DFT results

crystal & symmetry & system & method & E_vac − EF [eV] \\
\hline
MgPb & C2/m, #12 & (100)-oriented surface, 5.5 Å thin film & vdW-DF2 & 3.7 \\